BaAs₃ [P2₁/c, No. 14], (010) facet, film thickness 11.7 Å
functional: r²SCAN
surface energy per unit area: 0.5 J/m²

AlAgSe₂ [P4̄m2, No. 115], neutral Ag-on-Se antisite defect (Ag_Se), 32-atom supercell
functional: r²SCAN+D3(BJ)-ATM
total magnetization of the cell: 1 μB
largest single-site spin moment (m_max): 0.116 μB